DFT results

GeSi₃C₃Sn (space group No. 6), Sn_Ge⁰, 32-atom cell | HSE06 hybrid DFT | DOS within ~0.4 eV of E_F: 0.071 states/eV per atom
In₂Ga₂BAs₅(010) (space group No. 8), 7.9 Å film | DFT (PBEsol) | ionization potential (IP): 4.91 eV
Sr₂CaNAs (space group No. 74), C_As, 1 in 6 | DFT (PBEsol) | theoretical HOMO-LUMO gap: 0.000 eV
InWO₄F (space group No. 12), V_W⁰, 42-atom cell, from the pure elements | r2SCAN meta-GGA (remark: doubtful: this method may have relaxed the cell to another structure than the given one) | energy of formation: 18.09 eV